| Compound | Space group | System | Method | Remark | Result |
|---|---|---|---|---|---|
| LiFe5O4F8 | Cmmm, orthorhombic | - | r2SCAN+U | - | G 62 GPa; elastic modulus (E) 160 GPa |
| Co6Al19 | C2/m | - | PBEsol+DMFT at 600 K with a fixed double counting, paramagnetic | - | paramagnetic DMFT band gap 0.0 eV; mass enhancement m*/m from DFT+DMFT 1.13; Sommerfeld constant per formula unit calculated within DMFT 18.9 mJ/(mol K²); instantaneous local moment (DFT+DMFT) 1.33 μ_B; long-lived local magnetic moment (DMFT) 0.06 μ_B |
| Ca3AgCoFe3O12 | R3 | - | DFT (r2SCAN) | - | site magnetic moment (max.) 2.94 μ_B; saturation magnetization 0.75 T; magnitude of the spin polarization at the Fermi level 3 %; energy change from FM to the most stable non-FM ordering 7 meV per magnetic atom |
| Ti2CuSn | P63/mmc, hexagonal | - | DFT (r2SCAN) | the magnetic order is undecided | magnetic moment per atom 0.1 Bohr magnetons per atom |
| CsFeO2 | I-42d, tetragonal | - | hybrid DFT (HSE06) | - | calculated band gap Eg 4.8 eV |
| β-LiAsSe2 | - | - | DFT (r2SCAN) | - | formation energy from the elements -0.6 eV per atom |
| LiZnIn3Bi4 | P-43m | (210) surface | r2SCAN+rVV10 | - | surface formation energy 0.5 J m⁻² |
| WSi3 | Pmma, orthorhombic | - | DFT (r2SCAN) | - | magnetic moment per atom 0.0 Bohr magnetons per atom |
| Mn2CoSi3 | Pnma, orthorhombic | - | DFT (r2SCAN) | - | site magnetic moment (max.) 2.63 μ_B; saturation magnetization 0.00 T; magnitude of the spin polarization at the Fermi level 0.00 %; energy change from FM to the most stable non-FM ordering -18 meV per magnetic atom |
| tetragonal copper manganese arsenide(001) surface | - | - | r2SCAN+rVV10 | - | surface formation energy 0.9 J m⁻² |
| Y3AlN4 | Pmc21, orthorhombic | - | DFT (r2SCAN) | - | formation energy from the elements -1.8 eV per atom |
| zincblende aluminum monophosphide | F-43m, cubic | - | AFQMC on cohesion (against r2SCAN) | - | AFQMC correction to E_coh 0.08 eV per atom |
| ZnTi2Te4 | Fd-3m, cubic | - | DFT (r2SCAN) | - | ρ 5.73 g cm⁻³; energy above the convex hull of competing phases 34 meV per atom; cohesion energy 3.59 eV per atom; density of states at the Fermi level 0.29 per eV per atom |
| ZrFeSb | F-43m, cubic | - | DFT (r2SCAN) | - | site magnetic moment (max.) 1.66 μ_B; saturation magnetization 0.20 T; magnitude of the spin polarization at the Fermi level 99 %; energy change from FM to the most stable non-FM ordering 12 meV per magnetic atom |
| SrGaO | P4/nmm, tetragonal | - | DFT (r2SCAN) | - | formation energy from the elements -1.9 eV per atom |
| LiPd6In2B | Fm-3m | - | DFT (r2SCAN) | - | ρ 9.63 g cm⁻³; energy above the convex hull of competing phases 289 meV per atom; cohesion energy 3.97 eV per atom; density of states at the Fermi level 0.39 per eV per atom |
| Sb2SiS5 | P21/c, monoclinic | - | r2SCAN+rVV10 | - | formation energy from the elements -0.4 eV per atom |
| VAl3C3 | P63/mmc, hexagonal | - | DFT (r2SCAN) | - | ρ 3.70 g cm⁻³; energy above the convex hull of competing phases 136 meV per atom; cohesion energy 5.67 eV per atom; density of states at the Fermi level 0.16 per eV per atom |
| Au2Ir2Te5 | P21/m, monoclinic | - | r2SCAN+rVV10 | - | atomic volume 24 Å^3/atom |
| BaTiIrO6 | P312, trigonal | - | DFT (r2SCAN) | - | ρ 5.85 g cm⁻³; energy above the convex hull of competing phases 35 meV per atom; cohesion energy 5.63 eV per atom |
| CoSnWO6 | Pbcn, orthorhombic | - | r2SCAN+U+rVV10 | - | formation energy from the elements -1.9 eV per atom |
| Co2Rh4Be3Al2 | R-3m, rhombohedral | - | DFT (r2SCAN) | - | compression modulus 194 GPa |
| CuIn2GeO6 | Pbca, orthorhombic | - | DFT (r2SCAN) | - | formation energy from the elements -1.6 eV per atom |
| ZnNiFeGaO5 | P3m1 | - | hybrid DFT (HSE06) | - | atomic volume 11 Å^3/atom |